{"compound": "double perovskite Ba₂LuBiO₆", "method": "PBEsol", "total (electronic + ionic) dielectric constant": 41.8}